Calculated properties

Calculations on the first transition state in the aqueous cleavage of the In-N bond of In(OH)F(H2O)-NHIn(OH)2(H2O) (a cluster model of InN) by H2O2 (keeping its O-O bond) (3 further explicit waters, etchant at 1 mol/L, a path on which the metal first binds the new group; at this point: In-O forms) with ωB97M-V/SMD//B3LYP-D4 yield a In-N Wiberg bond order (bond to the leaving group) of 0.45, an intrinsic atomic orbital charge on the central In of 1.58 e, an intrinsic atomic orbital charge on the leaving N of -1.00 e and a In-O Wiberg bond order (forming bond) of 0.07.